Calculated properties

HSE gives H_i in a-In-W-O (In:W = 5:1) (mean over 11 sites with 3 In around the hydroxyl's O) (remark: a learned potential made the glass; not checked against measurements) an Ea,min (single proton hop to another O, q = +1) of 0.88 eV.

HSE06 (relaxed in HSE06) gives a-InGaZnO (In:Ga:Zn = 3:1:1) with one O atom replaced by Cl (mean over sites) (remark: a learned potential made the glass; not checked against measurements; a lower hop is often missed; one hop doesn't show how mobile it is) a lowest single-hop migration barrier of Cl, charge +1 of 1.76 eV.